Calculated properties

With PBEsol+SOC, we obtain for MoCu5 (P-62m) (fixed MoNi5 cell) a density of states within about 0.2 eV of the Fermi level of 0.429 states/eV per atom.
Calculations on In5NAs3Sb (R3m) with v2-sregTM yield a density of states within about 0.2 eV of the Fermi level of 0.092 states/eV per atom.
Calculations on CrPdP (P-62m) (↑↑↓ spin order) with OFR2 yield a density of states within about 0.2 eV of the Fermi level of 0.630 states/eV per atom, a spin polarisation near the Fermi level of -7.81 %, a largest spin moment on one atom of 3.137 μB and an energy relative to the parallel start of 184.1 meV per Cr atom.
With r2SCAN, we obtain for Ag5Al (Cmmm) a density of states within about 0.2 eV of the Fermi level of 0.284 states/eV per atom.
With rMS-RPBEl, we obtain for Pt2Au3 (R-3m) (pressure: 8 GPa) a density of states within about 0.2 eV of the Fermi level of 0.432 states/eV per atom.
Calculations on HfTi2Se6 (C2/m) (-1.6% (001) biaxial strain) with PBEsol yield a density of states within about 0.2 eV of the Fermi level of 0.487 states/eV per atom, an energy relative to the unstrained cell of 2.914 meV/atom and a mean in-plane stress, positive in tension of -1.199 GPa.
Calculations on Ti2PtCuAl2 (P-6m2) (under uniaxial strain of -2.4% in the [1-100] direction) with r²SCAN+SOC yield a density of states within about 0.2 eV of the Fermi level of 0.858 states/eV per atom, an energy relative to the unstrained cell of 5.645 meV/atom and a uniaxial stress, positive in tension of -5.052 GPa.
Calculations on La4O3 (I4/mmm) (+1% (001) biaxial strain) with PBEsol yield a density of states within about 0.2 eV of the Fermi level of 0.742 states/eV per atom, an energy relative to the unstrained cell of 2.631 meV/atom and a mean in-plane stress, positive in tension of 1.876 GPa.
With LDA, we obtain for NbCo2Al3 (P4/mmm) a density of states within about 0.2 eV of the Fermi level of 0.555 states/eV per atom.
With LDA, we obtain for KHf2Cl6 (P-31m) a density of states within about 0.2 eV of the Fermi level of 0.811 states/eV per atom.
Calculations on Sc3NiGa3Ge2 (P-62m) with r2SCAN yield a density of states within about 0.2 eV of the Fermi level of 0.496 states/eV per atom, a shear modulus (Hill average) of 55.57 GPa, a Young's modulus (Hill average) of 140.8 GPa, an elastic constant C11 of 151.8 GPa, an elastic constant C12 of 82.56 GPa and an elastic constant C13 of 61.07 GPa.
Calculations on NbOF2 (P4/mmm) with r²SCAN+SOC yield a density of states within about 0.2 eV of the Fermi level of 0.475 states/eV per atom.
Calculations on AlAg3 (Pm-3m) with r2SCAN yield a density of states within about 0.2 eV of the Fermi level of 0.280 states/eV per atom, a mean Fermi velocity of 12.62 10⁵ m/s, a shear modulus (Hill average) of 30.30 GPa, a Young's modulus (Hill average) of 83.28 GPa, an elastic constant C11 of 125.9 GPa and an elastic constant C12 of 102.6 GPa.
With M11-L, we obtain for VCu (P4/mmm) a density of states within about 0.2 eV of the Fermi level of 1.277 states/eV per atom and a mean Fermi velocity of 3.323 10⁵ m/s.
Calculations on rock-salt InSb (Fm-3m) (at 1 GPa) with PBEsol yield a density of states within about 0.2 eV of the Fermi level of 0.607 states/eV per atom and a mean Fermi velocity of 10.24 10⁵ m/s.
Calculations on CoAg3 (Pm-3m) with MN15-L yield a density of states within about 0.2 eV of the Fermi level of 0.364 states/eV per atom and a largest spin moment on one atom of 2.228 μB.
Calculations on NbCo3Ge2 (P4/mmm) with LDA yield a density of states within about 0.2 eV of the Fermi level of 0.944 states/eV per atom.
Calculations on TiWS3Se (R3m) with SCAN+rVV10 yield a density of states within about 0.2 eV of the Fermi level of 0.342 states/eV per atom.
With r²SCAN-L, we obtain for ordered Hf2.5Zr0.5CP (Amm2) (+1.5% (100) biaxial strain) a density of states within about 0.2 eV of the Fermi level of 0.375 states/eV per atom.
Calculations on ReSSe (P6_3mc) with r²SCAN+rVV10 yield a density of states within about 0.2 eV of the Fermi level of 0.735 states/eV per atom.
Calculations on gupeiite (triiron silicide) (under uniaxial strain of -4.5% in the [111] direction) with MN15-L yield a density of states within about 0.2 eV of the Fermi level of 0.651 states/eV per atom, a mean Fermi velocity of 4.398 10⁵ m/s, a spin polarisation near the Fermi level of -50.15 % and a largest spin moment on one atom of 2.687 μB. Experiment gives unstrained Fe3Si (DO3, Fm-3m) an ordered moment of 2.23 μB (for Fe, D site, 8 nearest Fe neighbours, neutron diffraction).
Calculations on Mg4CoCu3 (P4/mmm) with LAK yield a density of states within about 0.2 eV of the Fermi level of 0.345 states/eV per atom, a spin polarisation near the Fermi level of -11.54 % and a largest spin moment on one atom of 1.707 μB.
Calculations on Au4Ga (I-42m) with r2SCAN yield a density of states within about 0.2 eV of the Fermi level of 0.362 states/eV per atom.
Calculations on FeRhAl2 (P4/mmm) with PBEsol yield a density of states within about 0.2 eV of the Fermi level of 0.656 states/eV per atom, a mean Fermi velocity of 3.253 10⁵ m/s, a spin polarisation near the Fermi level of -54.98 %, a shear modulus (Hill average) of 118.1 GPa, a Young's modulus (Hill average) of 296.4 GPa and an elastic constant C11 of 323.9 GPa.